Computed values

Within rev-vdW-DF2, ZrCl4 on an otherwise clean Pd(111) surface (coverage 0.95 per nm², intact) is found to have a length of the shortest adsorbate-to-surface Zr-Pd bond of 2.80 Å.